Q: What does HSE06+MBD-FI (on r²SCAN+rVV10's structures) give for orthorhombic stannous sulfate (SnSO4) (space group Pnma, No. 62) (scheme: MBD-FI, parts: layers)?
A: The interlayer binding energy (HSE06+MBD-FI) is 35.9 meV Å⁻².